First-principles data

Formula	Symmetry	Functional	Remark	AgPbTeF–LiPbTeF mixing energy (P4/nmm endmembers as reference) [meV atom⁻¹]
LiAg₃Pb₄Te₄F₄	I4̄2m, #121	vdW-DF-cx	doubtful: it includes the strain energy of another functional's geometry	-0.091
Li3AgPb4Te4F4	I-42m	vdW-DF-cx	doubtful: it includes the strain energy of another functional's geometry	-0.865